Computed values

hybrid DFT (HSE06) run on LaZrSi3 (P6_3/mmc, no. 194) finished: calculated band gap = 0.0 eV
r2SCAN+D3(BJ) run on Bi4O7 (P-1, no. 2) finished: mean electronic relative permittivity = 6.094, long-wavelength refractive index (mean over directions) = 2.469
DFT (r2SCAN) run on La2ZrScGe2 (Immm) finished: volume = 26 Å³/atom
MACE-MPA-0 (machine-learned potential) run on CdAl4P4S (R3m) finished: formation energy = -0.6 eV/atom
DFT (r2SCAN) run on IrPdCuGa (F-43m, no. 216), under biaxial strain of +2% in the (001) plane finished: density = 13.14 g/cm³, mean distance to the nearest neighbour = 2.609 Å, shortest distance from Cu to its first shell of neighbours = 2.609 Å, longest distance from Cu to its first shell of neighbours = 2.609 Å, strain normal to the (001) plane = -2.526 %
vdW-DF-cx run on BBr3 (P63/m), at 4 GPa (remark: without LO-TO splitting) finished: highest zone-center phonon = 803 cm-1
hybrid DFT (HSE06) run on CdZnS2 (R3m) finished: calculated smallest direct gap = 2.384 eV
DFT (r2SCAN) run on Mg2Cd2Se3Te (Cm, no. 8) finished: density = 5.682 g/cm³, mean distance to the nearest neighbour = 2.756 Å, lattice constant a = 13.39 Å, lattice constant b = 4.034 Å, lattice constant c = 7.016 Å, β of the conventional cell = 100.4 °
BEEF-vdW run on TiFeCoSi (F-43m, no. 216) (remark: without LO-TO splitting) finished: highest zone-center phonon = 324 cm-1
hybrid DFT (HSE06) run on Ba3SnS4 (Pmm2), at 4 GPa finished: calculated smallest direct gap = 1.613 eV
DD-PBE0 run on MgZn5S4Se2 (P3m1, no. 156), under biaxial strain of +1% in the (0001) plane finished: calculated smallest direct gap = 2.947 eV
DFT (r2SCAN) run on Pb2Sn2SeTe3 (R3m, no. 160) finished: electron effective mass = 0.19 m_e
MS-B86bl run on AlGa2Ge (P4/mmm, no. 123) finished: formation energy = 0.1 eV/atom
DFT (r2SCAN) run on Mg2PbSiAs4 (I-4, no. 82) finished: electron effective mass = 0.33 m_e
DFT-PBEsol run on Ag2CuSbTe4 (I-42m), -1% uniaxial strain along [100] (remark: without LO-TO splitting) finished: highest zone-center phonon = 180 cm-1
DFT (r2SCAN) run on GdAuZn2Ga (I-4m2, no. 119) finished: formation energy = -0.5 eV/atom